Calculated properties

crystal & symmetry & system & method & result \\
\hline
FrAgS & Cmcm & - & PBEsol & lowest Γ-point phonon frequency excluding acoustic modes (imaginary reported as negative) 25.09 1/cm; average high-frequency dielectric constant 4.348; directionally averaged long-wavelength refractive index 2.085 \\
GaAl₃P₂Bi₂ & No. 160 & -1.5% isotropic strain within the (0001) plane & MACE-MPA-0 (machine-learned potential) & lowest Γ-point phonon frequency excluding acoustic modes (imaginary reported as negative) 32.94 1/cm \\